Crystal & Symmetry & Case & Theory & Remark & Result \\
\hline
Hf2PtS2Se4 & Cm & - & rev-vdW-DF2 & - & directional harmonic mean hole mass ⟨1/m$_h$*⟩⁻¹ 0.403 m₀ \\
CaSnBr$_4$ & C2/m & - & DFT-LDA & - & directional harmonic mean hole mass ⟨1/m$_h$*⟩⁻¹ 0.585 m₀ \\
C$_6$H$_6$S$_6$ & P2$_1$/c & - & PBEsol+D3 & - & directional harmonic mean hole mass ⟨1/m$_h$*⟩⁻¹ 3.580 m₀ \\
Sr$_3$Ta$_2$O$_8$ & R-3m & uniaxial strain ε = -2% along [1-100] & DFT (PBEsol) & doubtful: the cells may differ in a second way, such as a distortion that only some of them made, so their differences needn't come from the stated change & directional harmonic mean hole mass ⟨1/m$_h$*⟩⁻¹ 2.206 m₀; strain energy E$_s$ 1.214 meV/atom; tension-positive uniaxial stress -1.454 GPa \\
Zn$_2$OS & I-42d & - & DFT (PBEsol) & - & directional harmonic mean hole mass ⟨1/m$_h$*⟩⁻¹ 0.419 m₀ \\
Cd$_6$TiO$_8$ & Fm-3m & at 2 GPa & MGGAC & - & directional harmonic mean hole mass ⟨1/m$_h$*⟩⁻¹ 0.891 m₀ \\
C6H6TlIO2 & P-1 & on the lattice of C6H6AlIO2 & DFT-LDA & - & directional harmonic mean hole mass ⟨1/m$_h$*⟩⁻¹ 2.628 m₀ \\
RbTiSe2 & C2/c & - & DFT (PBEsol) & doubtful: the gap is so narrow that the bands may be inverted & directional harmonic mean hole mass ⟨1/m$_h$*⟩⁻¹ 2.895 m₀ \\
CO$_2$ & Pa-3 & at 2 GPa & DFT-LDA & doubtful & directional harmonic mean hole mass ⟨1/m$_h$*⟩⁻¹ 3.142 m₀ \\
Pb$_4$MgS$_3$Se$_2$ & I4mm & +1.5% shear deformation between [100] and [001] & AM05 & doubtful: the cells may differ in a second way, such as a distortion that only some of them made, so their differences needn't come from the stated change & directional harmonic mean hole mass ⟨1/m$_h$*⟩⁻¹ 0.278 m₀ \\
ordered In$_{0.5}$Al$_{0.5}$P & P-4m2 & at 2 GPa & SCAN & - & directional harmonic mean hole mass ⟨1/m$_h$*⟩⁻¹ 0.284 m₀ \\
GdAgOS & P4/nmm & - & PBEsol+U+SOC & - & directional harmonic mean hole mass ⟨1/m$_h$*⟩⁻¹ 0.506 m₀; maximum spin magnetic moment on a single atom 6.811 μB; maximum absolute local orbital moment 0.008 μB \\